Calculated properties

## Nb(CH₃)(ads) → Nb(CH₂)(ads) + H(ads) on Si-terminated NbSi₂(101̄2)
harmonic transition-state theory on rev-vdW-DF2 results
remark: this method missed its lab check on barriers; the barrier may be too low, as DFT didn't follow the whole path
lg(k_fwd/s⁻¹) at 200 °C: 0.7
lg(k_fwd/s⁻¹) at 300 °C: 2.5
lg(k_fwd/s⁻¹) at 400 °C: 3.8
log10 of the reverse rate constant in s⁻¹ at 300 °C, per site at unit coverages: 3.5

## w-AlN, H-N pair (Hᵢ–Nᵢ), charge +1, spin 1/2, about C1 symmetry, nucleus: Al with 4 N at 1.84 to 1.93 Å, 2.73 Å from the atom with the most spin
PBEsol on HSE06 geometries results
remark: the isotropic part lacks core polarization
²⁷Al isotropic hyperfine coupling constant: 34.6 MHz
axial part b of the aluminum-27 hyperfine interaction (A∥ = A_iso + 2b): 5.95 MHz